Simulation summary

crystal, symmetry, system, method, density of states N(E) averaged over approximately EF ± 0.2 eV [states/eV per atom]
orthorhombic YGeSi, Cmcm, -, LDA+U, 0.430
cubic GaCr6Ge, Pm-3, "+2.4% biaxial strain in (001), no Poisson relaxation", r2SCAN-L, 0.825